Calculated properties

LuAu$_5$ in F-43m | HSE06 | bulk modulus B 127 GPa
HfNiTi2Si4 in Pm | PBEsol (remark: without LO-TO splitting) | highest-frequency Γ mode without LO–TO splitting 464 1/cm
Nb$_2$Mn$_3$Si in R-3m | MACE-MPA-0 (machine-learned potential) | C44 64.57 GPa | Hill-averaged Poisson ratio 0.324 | polycrystalline P-wave velocity 6.031 km s⁻¹ | v$_t$ (polycrystal) 3.076 km s⁻¹ | Θ$_D$ (elastic) 431.2 K
Li$_2$AgPS$_4$ in I-42m | SevenNet-0 (machine-learned potential) | atomic volume 21 A^3/atom
HgSc4Sb4S in R3m | HSE06 | formation enthalpy -0.6 eV/atom
PbCd$_5$Se$_6$ in C2/m, fixed PbSn$_5$Se$_6$ cell | SevenNet-l3i5 (machine-learned potential) (remark: doubtful: a control may not isolate what it is meant to, or may not be quite as described; without LO-TO splitting) | highest-frequency Γ mode without LO–TO splitting 159 1/cm
CoNi$_3$Si$_8$ in Pm-3m, uniaxial strain ∥ [110]: -2.25% | BEEF-vdW | atomic volume 13 A^3/atom
vacancy-ordered double perovskite cesium hexaiodotellurate | r2SCAN (remark: doubtful) | directionally averaged hole effective mass (harmonic mean) 0.895 m0
SnGe$_8$Si$_3$ in Pmm2 | HSE06 | average electron effective mass 0.27 m0
Cs$_2$RbMg$_3$H$_9$ in R-3m | N12 | average ε$_∞$ 3.489 | static refractive index n(0) averaged over directions 1.868 | birefringence (n$_e$ − n$_o$) 0.013
Ca3AuAl3Si2 in P-62m | OFR2 (remark: doubtful) | density of electronic states g(E) within roughly 0.2 eV on either side of the Fermi level 0.179 states/eV per atom
α-titanium in P6$_3$/mmc | LDA | lowest optical phonon frequency at Γ (imaginary shown as negative) 100.8 1/cm
Rb$_2$AgTlI$_4$ in P2/m | r2SCAN | lowest optical phonon frequency at Γ (imaginary shown as negative) -35.60 1/cm
MoVS$_4$ in P-6m2 | rVV10 | atomic volume 18 A^3/atom
Sc2SeS in P63/mmc | LDA | density of electronic states g(E) within roughly 0.2 eV on either side of the Fermi level 0.348 states/eV per atom
Al4AsP3 in Pmm2 | LDA | formation enthalpy -0.6 eV/atom